DFT results

SCAN gives zirconium orthogermanate (Cmmm) an electron effective mass of 0.39 m_e. DFT (PBE) predicts that Cd3HgMgSe5 (Cm) has an electron effective mass of 0.06 m_e. DFT-LDA gives a sheet of ordered Hf₀.₈Zr₀.₂Se₂ (C2/m) (1-layer-thick film) (remark: doubtful) an electron effective mass of 0.32 m_e. DFT (PBEsol) gives Sn₄Si₃GeO₁₆ (Immm) an electron effective mass of 0.25 m_e.